Computed values

| Formula | Space group | Method | Remark | Mixing energy relative to SrMg5Se6 and SrMg5S6 in the C2/m structure [meV per atom] |
|---|---|---|---|---|
| SrMg5SeS5 | No. 1 | SCAN+rVV10 | doubtful: it includes the strain energy of another functional's geometry | 6.837 |